Calculated properties

At the rev-vdW-DF2 level, the reaction Ir(Cp)* → Ir* + (Cp)* on Ir(111) (remark: DFT didn't follow the whole path) shows an Ir-C bond length in the transition state (breaking bond) of 2.44 Å, a modulus of the imaginary harmonic frequency of the transition structure on a rigid slab of 36 cm^-1, a net adsorbate charge at the transition state from Bader analysis of -0.21 e and a ZPE difference between transition state and initial state of -0.08 eV.